We ran Boltzmann equation in r²SCAN+U on triclinic Na₂Mn₃O₇ (P1̄) (remark: without scattering by spins) and found that its mean lattice thermal conductivity at 300 K by the Boltzmann equation in r2SCAN+U is 7.92 W/(m K).

When tetragonal CuMg₃₀MnO₃₂ (P4/mmm) (temperature: 300) is calculated with Boltzmann equation in r²SCAN+U (remark: without scattering by spins), the mean lattice thermal conductivity at 300 K by the Boltzmann equation in r2SCAN+U is 21.09 W/(m K), the lattice thermal conductivity in r2SCAN+U at 300 K in the worst direction is 20.5 W/(m K) and the ratio of the best direction's lattice thermal conductivity to the worst's at 300 K by the Boltzmann equation in r2SCAN+U is 1.04.

When triclinic Gd₃CuO₆ (P1̄) (temperature: 300, grain: 50) is calculated with Boltzmann equation in r²SCAN+U (remark: without scattering by spins), the mean lattice thermal conductivity at 300 K by the Boltzmann equation in r2SCAN+U is 3.47 W/(m K), the lattice thermal conductivity in its worst direction at 300 K by the Boltzmann equation in r2SCAN+U is 3.00 W/(m K), the ratio of the best direction's lattice thermal conductivity to the worst's at 300 K by the Boltzmann equation in r2SCAN+U is 1.29 and the mean lattice thermal conductivity in r2SCAN+U at 300 K in grains of 50 nm is 2.4 W/(m K).

When Mg2VI6 (C2/m) (temperature: 300) is calculated with Boltzmann equation in r²SCAN+U+rVV10 (remark: without scattering by spins), the mean lattice thermal conductivity at 300 K by the Boltzmann equation in r2SCAN+U is 2.92 W/(m K) and the lattice thermal conductivity in its worst direction at 300 K by the Boltzmann equation in r2SCAN+U is 0.62 W/(m K).

We ran Boltzmann equation in r²SCAN+U on monoclinic ScV₂O₆ (P2₁) (temperature: 300, grain: 20) (remark: without scattering by spins) and found that its mean lattice thermal conductivity at 300 K by the Boltzmann equation in r2SCAN+U is 4.18 W/(m K), its lattice thermal conductivity in its worst direction at 300 K by the Boltzmann equation in r2SCAN+U is 3.52 W/(m K), its ratio of the best direction's lattice thermal conductivity to the worst's at 300 K by the Boltzmann equation in r2SCAN+U is 1.49 and its mean lattice thermal conductivity in r2SCAN+U at 300 K in grains of 20 nm is 2.73 W/(m K).